DFT results

Compound  Space group  Theory  Result
tetragonal Ni₅Cu₂Ga intermetallic  I4/mmm, no. 139  r2SCAN  imaginary part of the dielectric constant due to interband transitions at 3 eV 9.3; imaginary part of the dielectric constant due to interband transitions at 5 eV 6.4
CeAl2Ge2  P-3m1  r2SCAN  bare Drude plasma energy 3.85 eV; lowest bulk plasmon energy 14.68 eV; solar absorptance of an opaque sample 51 %; visible light transmittance of a 10 nm film 26 %; avg. Im ε_inter for λ from 800 to 2500 nm 18
orthorhombic MgRh₃B (magnesium rhodium boride)  Imm2, no. 44  r2SCAN  ħω_p 4.88 eV; Fermi-surface rms average of v_F 4.01 ×10⁵ m/s; ρ·λ 9.87 ×10⁻¹⁶ Ω m²; min. plasma freq. 3.21 eV; largest principal plasma frequency 6.05 eV; ρ × λ (best axis) 6.69 ×10⁻¹⁶ Ω m²
orthorhombic TiBa₅N₄F₂  Amm2, no. 38  r2SCAN shifted to the HSE06 gap  calculated absorption threshold measured from the band-gap energy 0.22 eV; direct-transition absorption onset at α = 10 × 10⁴ cm⁻¹ 2.93 eV; α at 589 nm (direct transitions only) 2.8 per μm; maximum theoretical PV efficiency for a 0.5-micrometer-thick absorber (direct absorption only) 22.8 %
hexagonal BaYPd₄In₂ intermetallic  P6̄m2, no. 187  r2SCAN  density of states at the Fermi level 0.48 per eV per atom
monoclinic Ag₃NpSe₄ (silver neptunium selenide)  C2/m, no. 12  r2SCAN  (ρλ)_max (worst transport axis) 57.4 ×10⁻¹⁶ Ω m²; charge-current spin polarization P_j 1 %
rhombohedral Sr₄Pt₂Cu intermetallic  R3̄m, no. 166  r2SCAN  density of states at the Fermi level 0.61 per eV per atom
Fr3AuPo  P63/m  r2SCAN+rVV10  ΔE_f -0.73 eV per atom